DFT results

r2SCAN+rVV10 gives the reaction O-W(NtBu)2(NMe2)* + H2O2 → O-W(NtBu)2(OOH)* + HNMe2 (co-reactant's ligand exchange; following O-H* + W(NtBu)2(NMe2)2 → O-W(NtBu)2(NMe2)* + HNMe2; the grafted W is bonded to one O of the surface) on α-cristobalite SiO2(101) with 4.9 single silanols per nm² (1.63 nm² cell) (remark: this method missed its lab check on barriers) a ΔE‡ relative to the adsorbed reactants of 0.46 eV, an ETS relative to the separated reactants of -0.34 eV, an activation barrier for the reverse reaction, starting from the adsorbed products of 0.76 eV and an overall barrier Eb (biggest climb from any state to a downstream state, up to and including desorption) of 1.01 eV.